Formula & Symmetry & Theory & Remark & Energy of mixing from PbBrI and PbBrCl in the P21/m structure [meV/atom] \\
\hline
Pb$_{4}$Br$_{4}$I$_{3}$Cl & Cm, No. 8 & HSE06 & doubtful: it includes the strain energy of another functional's geometry & 7.983 \\